When Rh on Ga's site in GaAlSb2 in P-4m2 (an ordered alloy) is calculated with HSE06, the distance from the Rh atom to its nearest neighbour, Sb (charge +1) is 2.55 Å, the displacement of the Rh atom from the lattice site (charge +1) is 0.10 Å, the distance from the Rh atom to its nearest neighbour, Sb (charge 0) is 2.54 Å, the displacement of the Rh atom from the lattice site (charge 0) is 0.27 Å, the distance from the Rh atom to its nearest neighbour, Sb (charge -1) is 2.59 Å and the displacement of the Rh atom from the lattice site (charge -1) is 0.04 Å.